Simulation summary

monoclinic Sc5Se5Te (space group C2/m); DFT (r2SCAN) (remark: metallic, and in good metals electrons carry most of the heat); ratio of bulk to shear moduli (K/G): 1.57; longitudinal speed of sound: 5.09 km/s; sound velocity v_T (shear mode): 2.99 km/s; average speed of sound: 3.31 km/s; T_D: 347 K; minimum lattice thermal conductivity κ_min: 0.76 W/mK
monoclinic AlAu4Ti (space group C2/m); DFT (r2SCAN) (remark: metallic, and in good metals electrons carry most of the heat); ratio of bulk to shear moduli (K/G): 3.37; longitudinal speed of sound: 3.93 km/s; sound velocity v_T (shear mode): 1.81 km/s; average speed of sound: 2.04 km/s; T_D: 238 K; minimum lattice thermal conductivity κ_min: 0.64 W/mK
trigonal La3N2O (space group P-3m1); DFT (r2SCAN) (remark: metallic, and in good metals electrons carry most of the heat); ratio of bulk to shear moduli (K/G): 1.92; longitudinal speed of sound: 5.58 km/s; sound velocity v_T (shear mode): 3.09 km/s; average speed of sound: 3.45 km/s; T_D: 391 K; minimum lattice thermal conductivity κ_min: 0.95 W/mK
hexagonal Sc2Si (space group P-62m); DFT (r2SCAN) (remark: metallic, and in good metals electrons carry most of the heat); ratio of bulk to shear moduli (K/G): 1.62; longitudinal speed of sound: 6.98 km/s; sound velocity v_T (shear mode): 4.06 km/s; average speed of sound: 4.50 km/s; T_D: 491 K; minimum lattice thermal conductivity κ_min: 1.1 W/mK
trigonal Al2O7Rb2Sb2 (space group P-3m1); DFT (r2SCAN); ratio of bulk to shear moduli (K/G): 1.94; longitudinal speed of sound: 4.58 km/s; sound velocity v_T (shear mode): 2.53 km/s; average speed of sound: 2.82 km/s; T_D: 320 K; minimum lattice thermal conductivity κ_min: 0.78 W/mK
triclinic Cl11PW4 (space group P1); r²SCAN+U+rVV10; ratio of bulk to shear moduli (K/G): 2.02; longitudinal speed of sound: 2.42 km/s; sound velocity v_T (shear mode): 1.32 km/s; average speed of sound: 1.48 km/s; T_D: 150 K; minimum lattice thermal conductivity κ_min: 0.33 W/mK
rhombohedral Bi2Se2Te (space group R3m); r²SCAN+rVV10; ratio of bulk to shear moduli (K/G): 1.63; longitudinal speed of sound: 2.79 km/s; sound velocity v_T (shear mode): 1.62 km/s; average speed of sound: 1.79 km/s; T_D: 170 K; minimum lattice thermal conductivity κ_min: 0.34 W/mK
Ca4TiTa3N8 (space group R-3m); DFT (r2SCAN) (remark: metallic, and in good metals electrons carry most of the heat); ratio of bulk to shear moduli (K/G): 1.33; longitudinal speed of sound: 7.43 km/s; sound velocity v_T (shear mode): 4.55 km/s; average speed of sound: 5.02 km/s; T_D: 654 K; minimum lattice thermal conductivity κ_min: 1.8 W/mK
monoclinic NaNdO12P4 (space group P2_1/c); DFT (r2SCAN); ratio of bulk to shear moduli (K/G): 1.44; longitudinal speed of sound: 5.35 km/s; sound velocity v_T (shear mode): 3.21 km/s; average speed of sound: 3.55 km/s; T_D: 448 K; minimum lattice thermal conductivity κ_min: 1.2 W/mK
monoclinic Ga3Pt2SnSr2 (space group Cm); DFT (r2SCAN) (remark: metallic, and in good metals electrons carry most of the heat); ratio of bulk to shear moduli (K/G): 2.02; longitudinal speed of sound: 3.56 km/s; sound velocity v_T (shear mode): 1.95 km/s; average speed of sound: 2.17 km/s; T_D: 229 K; minimum lattice thermal conductivity κ_min: 0.52 W/mK
tetragonal LaMg3Y2 (space group P4/mmm); DFT (r2SCAN) (remark: metallic, and in good metals electrons carry most of the heat); ratio of bulk to shear moduli (K/G): 2.06; longitudinal speed of sound: 4.10 km/s; sound velocity v_T (shear mode): 2.22 km/s; average speed of sound: 2.48 km/s; T_D: 241 K; minimum lattice thermal conductivity κ_min: 0.50 W/mK
hexagonal Al6Ge2Ru (space group P-62m); DFT (r2SCAN) (remark: metallic, and in good metals electrons carry most of the heat); ratio of bulk to shear moduli (K/G): 2.11; longitudinal speed of sound: 5.82 km/s; sound velocity v_T (shear mode): 3.14 km/s; average speed of sound: 3.50 km/s; T_D: 410 K; minimum lattice thermal conductivity κ_min: 1.0 W/mK
triclinic AgCaF6 (space group P-1); DFT (r2SCAN); ratio of bulk to shear moduli (K/G): 2.22; longitudinal speed of sound: 4.23 km/s; sound velocity v_T (shear mode): 2.25 km/s; average speed of sound: 2.51 km/s; T_D: 311 K; minimum lattice thermal conductivity κ_min: 0.84 W/mK
rhombohedral Pt2SrZn (space group R-3m); DFT (r2SCAN) (remark: metallic, and in good metals electrons carry most of the heat); ratio of bulk to shear moduli (K/G): 2.35; longitudinal speed of sound: 3.96 km/s; sound velocity v_T (shear mode): 2.06 km/s; average speed of sound: 2.31 km/s; T_D: 258 K; minimum lattice thermal conductivity κ_min: 0.63 W/mK
triclinic Ge2Na4Te5 (space group P-1); r²SCAN+rVV10; ratio of bulk to shear moduli (K/G): 1.66; longitudinal speed of sound: 2.89 km/s; sound velocity v_T (shear mode): 1.67 km/s; average speed of sound: 1.86 km/s; T_D: 177 K; minimum lattice thermal conductivity κ_min: 0.36 W/mK
triclinic C7H9ClN4O2 (space group P-1); r²SCAN+rVV10; ratio of bulk to shear moduli (K/G): 2.47; longitudinal speed of sound: 3.62 km/s; sound velocity v_T (shear mode): 1.86 km/s; average speed of sound: 2.08 km/s; T_D: 294 K; minimum lattice thermal conductivity κ_min: 0.92 W/mK